At the optB88-vdW//rev-vdW-DF2 level, decomposition of adsorbed CCHCCHO to adsorbed CCHO and adsorbed CHC on the Mo(321) surface (remark: the same calculation in rev-vdW-DF2 missed its lab check) shows an activation energy from the adsorbed reactant of 0.63 eV.
At the RPBE//rev-vdW-DF2 level, the reaction Rh(CH2CHCCH2)(Cp)* → Rh(Cp)* + CH2CHCCH2* on Rh(211) shows an activation energy from the adsorbed reactant of 0.05 eV.
At the r2SCAN+rVV10//rev-vdW-DF2 level, *SiH₂N(CH₃)₂ → *N(CH₃)₂ + *SiH₂ on the Si-terminated (112) facet of tetragonal-phase MoSi₂ (remark: the same calculation in rev-vdW-DF2 missed its lab check) shows an activation energy from the adsorbed reactant of 0.51 eV.
At the rev-vdW-DF2 level, decomposition of adsorbed SiClCH₃ to adsorbed CH₃ and adsorbed SiCl on the Cu(111) surface (remark: this method missed its lab check) shows an activation energy from the adsorbed reactant of 1.22 eV.
At the r2SCAN+rVV10//rev-vdW-DF2 level, the dissociation of adsorbed CH₃C(CH₃)O into adsorbed CH₃C(CH₂)O and H on the N/Ti-terminated TiN(100) surface (remark: the same calculation in rev-vdW-DF2 missed its lab check) shows an activation energy from the adsorbed reactant of 1.14 eV and an E_a,app (from the gas-phase reactant) of -0.18 eV.
According to optB88-vdW//rev-vdW-DF2, the reaction Ni(CH3N(CH3)CH2CHN(CH3)CH3)* → Ni* + CH3N(CH3)CH2CHN(CH3)CH3* on Si-terminated NiSi2(111) (remark: the same calculation in rev-vdW-DF2 missed its lab check; an earlier saddle may be higher) has an activation energy from the adsorbed reactant of 0.86 eV.
According to RPBE//rev-vdW-DF2, the reaction SiH3SiHSiH3* → SiH3SiH* + SiH3* on Ni/Si-terminated NiSi(111) (remark: an earlier saddle may be higher) has an activation energy from the adsorbed reactant of 0.72 eV.
At the optB88-vdW//rev-vdW-DF2 level, N(CH₃)₂ group transfer from adsorbed Al(N(CH₃)₂)F₂ to the Al-terminated RuAl(100) surface leaving adsorbed AlF₂ (remark: the same calculation in rev-vdW-DF2 missed its lab check) shows an activation energy from the adsorbed reactant of 1.33 eV and an E_a,app (from the gas-phase reactant) of -1.71 eV.